| Compound | Space group | Case | Method | Remark | Result |
|---|---|---|---|---|---|
| TaWN2 | Pmm2 | O substituting for N (site 2 of 6), 16.7% O | TPSS | - | density of states within about 0.4 eV of the Fermi level 0.453 states/eV per atom |
| TaW2MoSe8 | P3m1 | Bi substituting for W (site 2 of 2), 25% Bi | LDA | - | density of states within about 0.4 eV of the Fermi level 0.285 states/eV per atom |
| trigonal MoVSSe3 | P3m1 | P substitutional on Se (P_Se) (site 1 of 3), -1% equibiaxial strain parallel to (0001), P doping level 16.7% | rev-vdW-DF2 | - | density of states within about 0.4 eV of the Fermi level 0.246 states/eV per atom; spin polarisation near the Fermi level -14.38 %; net spin moment of the cell 0.589 μB; largest spin moment on one atom 0.538 μB |
| trigonal Pt3NiAl6 | P3m1 | Au substitutional on Pt (AuPt) (site 2 of 3), substituted fraction x = 1/9 | r2SCAN+SOC | - | density of states within about 0.4 eV of the Fermi level 0.188 states/eV per atom |
| hexagonal WCr2P3 | P-6m2 | Pb substitutional on Cr (PbCr), substituted fraction x = 1/8 | rVV10 | - | density of states within about 0.4 eV of the Fermi level 0.605 states/eV per atom |
| monoclinic W2Ti2S5Te3 | Cm | - | r2SCAN+D3(BJ) | - | density of states within about 0.4 eV of the Fermi level 0.488 states/eV per atom |
| pyrite-type palladium diselenide | - | Cu substitutional on Pd (CuPd), substituted fraction x = 1/8 | WC | - | density of states within about 0.4 eV of the Fermi level 0.546 states/eV per atom |
| tetragonal Ba2RuTaO6 | P4/mmm | - | PBEsol | - | density of states within about 0.4 eV of the Fermi level 0.307 states/eV per atom; spin polarisation near the Fermi level -19.36 %; largest spin moment on one atom 0.701 μB |
| tetragonal ThScAs2 | P4/mmm | - | r2SCAN | doubtful | density of states within about 0.4 eV of the Fermi level 0.463 states/eV per atom |
| PdNi7Ge4Si4 | Pm | - | AM05 | - | density of states within about 0.4 eV of the Fermi level 0.315 states/eV per atom |
| monoclinic ZrTi3Si3Ge | Pm | - | PBE | - | density of states within about 0.4 eV of the Fermi level 0.387 states/eV per atom |
| rhombohedral silver indium telluride | R-3m | - | optB88-vdW | - | density of states within about 0.4 eV of the Fermi level 0.477 states/eV per atom |
| orthorhombic ruthenium | Cmcm | - | LDA | - | density of states within about 0.4 eV of the Fermi level 0.802 states/eV per atom |
| cubic PbNbO3 | Pm-3m | - | PBEsol | - | density of states within about 0.4 eV of the Fermi level 0.367 states/eV per atom |
| Ta3W3C5 | Cm | - | revPBE | - | density of states within about 0.4 eV of the Fermi level 0.388 states/eV per atom |
| tetragonal Zr2Ga | I4/mcm | - | LDA | - | density of states within about 0.4 eV of the Fermi level 0.964 states/eV per atom |
| cubic LiMgPdHg | F-43m | Au substitutional on Hg (AuHg), substituted fraction x = 1/8 | rev-vdW-DF2 | - | density of states within about 0.4 eV of the Fermi level 0.337 states/eV per atom |
| orthorhombic Ag5PdSn2 | Pmm2 | - | LDA | - | density of states within about 0.4 eV of the Fermi level 0.309 states/eV per atom |
| trigonal AuCuSn2 | P3m1 | Ag substitutional on Cu (AgCu) (site 3 of 3), substituted fraction x = 1/9 | r2SCAN | - | density of states within about 0.4 eV of the Fermi level 0.309 states/eV per atom |
| TaPbS2 | P63/mmc | Nb substituting for Ta, 12.5% Nb | PBEsol | doubtful: differences from other cells or methods may come from unequal k-meshes, smearings or other settings | density of states within about 0.4 eV of the Fermi level 0.329 states/eV per atom |
| orthorhombic ZrHf2Ta2N5 | Imm2 | - | PBE | - | density of states within about 0.4 eV of the Fermi level 0.370 states/eV per atom |
| rhombohedral PtCu4 | R-3m | - | LDA | - | density of states within about 0.4 eV of the Fermi level 0.335 states/eV per atom |
| monoclinic HfWO4 | Pc | - | MS2 | doubtful: the average over energy may be far from the value at the Fermi level itself, and can even change the other way | density of states within about 0.4 eV of the Fermi level 0.357 states/eV per atom |
| tetragonal Zr3Ag | P4/mmm | Cd substitutional on Ag (CdAg), biaxial ε∥ = -1% on (001), doping level 1/8 | PBEsol | - | density of states within about 0.4 eV of the Fermi level 1.186 states/eV per atom |